- fluorinated m-HfO2(001) (7.6 bridging F nm⁻²), recoil ejection of HfF2 from the surface, HfF2 incl. shared ligands, outward surface-normal kick, 4 Hf-O, 2 F-Hf surface bonds, Hf 1.13 Å below the top atom, 1.06 nm² cell, 0 K: RPBE on r2SCAN geometries (remark: not checked against measurements) frozen-atom removal energy (to take neutral HfF2 far away with every atom frozen) 14.77 eV